First-principles data

Compound	Case	Theory	Remark	Result
bare tungsten(110)	reaction RuCp2 → C10H9Ru* + H* (by C-H scission; RuCp2 = bis(cyclopentadienyl)ruthenium), 10 Pa gas pressure, 1.13 nm² cell	transition-state theory on rev-vdW-DF2//r²SCAN+rVV10	this method missed its lab check on sticking probabilities; crowded by its periodic images; with estimated vibrations	log10 of the reverse rate constant in s⁻¹ at 250 °C 4.1; base-10 logarithm of the reactive sticking coefficient, 250 °C 0.0
bare copper(111)	reaction Hf(NMe2)4 → C8H23HfN4* + H* (by C-H scission; Hf(NMe2)4 = tetrakis(dimethylamido)hafnium) at a full inhibitor layer of CF3COOH (bound by CF3COOH → C2O2F3* + ½ H2; 6.1 per nm²), 10 Pa gas pressure, 1.48 nm² cell	transition-state theory on rev-vdW-DF2//r²SCAN+rVV10	not checked against measurements; a higher saddle may lie on the way; a product has no bond to the surface, and might desorb; a surface atom is drawn up, over an unknown barrier; an unconfirmed saddle; the inhibitors move aside, over an unknown barrier; with estimated vibrations	log10 of the reverse rate constant in s⁻¹ at 250 °C -8.5
bare TiN(100)	reaction MoCl5 → MoCl4* + Cl* at a full inhibitor layer of methanethiol (bound by MeSH → CH3S* + ½ H2; 6.2 per nm²), less one molecule per cell,, 1.78 nm² cell, gas at 10 Pa	transition-state theory on rev-vdW-DF2//r²SCAN+rVV10	not checked against measurements; from a constrained structure, not a true saddle; other bonds change too; the rate leaves out the wait in a deeper state, so may be far too fast; the top may be a constrained point on the way into the layer; with estimated vibrations	log10 of the reverse rate constant in s⁻¹ at 400 °C 7.5
amorphous HfO2 with 6.7 OH per 100 Å² of surface	reaction O-H* + Hf(OtBu)4 → O-Hf(OtBu)3* + tBuOH (Hf(OtBu)4 = tetrakis(tert-butoxo)hafnium) at a full inhibitor layer of (dimethylamino)trimethylsilane (bound by SiMe3(NMe2) + H* → SiC3H9* + C2H7N; 2.5 per nm²), less one molecule per cell,, 10 Pa gas pressure, 1.19 nm² cell	transition-state theory on ωB97M-V//r²SCAN+rVV10	not checked against measurements; one patch of a glass that a learned potential made; with estimated vibrations	log10 of the reverse rate constant in s⁻¹ at 250 °C 10.5; base-10 logarithm of the reactive sticking coefficient, 250 °C -12.2
bare ruthenium(0001)	reaction C3H7ClSi* → C3H7* + ClSi* at a full inhibitor layer of trichloro(propyl)silane (bound by Si(nPr)Cl3 → SiC3H7Cl* + 2 Cl*; 1.3 per nm²), 1.57 nm² of surface per supercell	transition-state theory on optB88-vdW//r²SCAN+rVV10	r2SCAN+rVV10 missed its lab check on layers' densities and losses; a higher saddle may lie on the way; an unconfirmed saddle; the products may lie far above their lowest places; with estimated vibrations	log10 of the reverse rate constant in s⁻¹ at 250 °C 9.0
amorphous Si3N4 with surface densities of 4.3 NH2 and 4.3 NH per nm²	reaction N-H* + Mo(NtBu)2(NMe2)2 → N-Mo(NtBu)2(NMe2)* + HNMe2 (Mo(NtBu)2(NMe2)2 = bis(tert-butylimido)bis(dimethylamido)molybdenum) at a full inhibitor layer of butanal (bound by butanal → C4H8O*; 0.9 per nm²), 10 Pa gas pressure, 1.16 nm² cell	transition-state theory on HSE06-D3(BJ)//r²SCAN+rVV10	not checked against measurements; its edge-sharing tetrahedra may be unusually reactive; one patch of a glass that a learned potential made; the slab has a lower form; with estimated vibrations	log10 of the reverse rate constant in s⁻¹ at 250 °C 8.1; base-10 logarithm of the reactive sticking coefficient, 250 °C -3.7
bare molybdenum(110)	reaction InCp → In* + C5H5* (InCp = (cyclopentadienyl)indium), 10 Pa gas pressure, 1.12 nm² cell	transition-state theory on rev-vdW-DF2//r²SCAN+rVV10	this method missed its lab check on sticking probabilities; a higher saddle may lie on the way	log10 of the reverse rate constant in s⁻¹ at 250 °C 1.0; base-10 logarithm of the reactive sticking coefficient, 250 °C 0.0
hydroxylated monoclinic ZrO2(-111) facet bearing 4.5 bridging OH groups per square nanometer	reaction O-H* + SiMe2(NMe2)2 → O-SiMe2(NMe2)* + HNMe2 (SiMe2(NMe2)2 = bis(dimethylamino)dimethylsilane), 10 Pa gas pressure, 1.33 nm² cell	transition-state theory on HSE06-D3(BJ)//r²SCAN+rVV10	r2SCAN+rVV10 missed its lab check on sticking probabilities	log10 of the reverse rate constant in s⁻¹ at 250 °C -4.2; base-10 logarithm of the reactive sticking coefficient, 250 °C -2.2
clean C54-TiSi2(001)	reaction [C4H9O3P]H* + HfCl4 → [C4H9O3P]HfCl3* + HCl at a full inhibitor layer of butylphosphonic acid (bound by BuPO3H2 → PC4H10O3* + H*; 3.8 per nm²), 10 Pa gas pressure, 1.57 nm² cell	transition-state theory on rev-vdW-DF2//r²SCAN+rVV10	not checked against measurements; a chelated product may be lower; the slab has a lower form; with estimated vibrations	log10 of the reverse rate constant in s⁻¹ at 250 °C 12.1
amorphous Al2O3 with 7.2 OH per 100 Å² of surface	reaction [C8H17S]* + MoCl5 → Cl* + [C8H17S]MoCl4 at a full inhibitor layer of 1-octanethiol (bound by OctSH + OH* → C8H17S* + H2O; 4.5 per nm²), less one molecule per cell,, 10 Pa gas pressure, 1.11 nm² cell	transition-state theory on HSE06-D3(BJ)//r²SCAN+rVV10	not checked against measurements; from a constrained structure, not a true saddle; in the adsorbed product the ligand only bridges to the surface; one patch of a glass that a learned potential made; the slab has a lower form; the true top may be higher; with estimated vibrations	log10 of the reverse rate constant in s⁻¹ at 400 °C 6.8
Cu2O(100) with 5.6 bridging OH/nm² (model of native copper oxide)	reaction O-H* + MoF6 → O-MoF5* + HF, 10 Pa gas pressure, 1.43 nm² cell	transition-state theory on HSE06-D3(BJ)//r²SCAN+rVV10	r2SCAN+rVV10 missed its lab check on sticking probabilities; a spin crossing wasn't calculated; its electronic state is in doubt	log10 of the reverse rate constant in s⁻¹ at 250 °C 0.6
amorphous Ta2O5 with 4.7 OH per nm²	reaction [C2H5O]* + MoCl5 → Cl* + [C2H5O]MoCl4 at a full inhibitor layer of ethanol (bound by EtOH + OH* → C2H5O* + H2O; 4.7 per nm²), 1.27 nm² cell, gas at 10 Pa	transition-state theory on optB88-vdW//r²SCAN+rVV10	not checked against measurements; a higher saddle may lie on the way; from a constrained structure, not a true saddle; in the adsorbed product the ligand only bridges to the surface; one patch of a glass that a learned potential made; the products lie above the transition state; the slab has a lower form; the top may be a constrained point on the way into the layer; with estimated vibrations	log10 of the reverse rate constant in s⁻¹ at 400 °C 6.0